{"formula": "NiO₂ (nickel dioxide)", "sg": "P6₃/mmc, No. 194", "xc": "DFT-LDA", "atomic volume [Å³ per atom]": 10.3}
{"formula": "FH₆NaO₆Te", "sg": "R3, No. 146", "case": "-0.8% uniaxial strain along [0001]", "xc": "DFT (PBEsol)", "theoretical VBM–CBM gap [eV]": 3.35}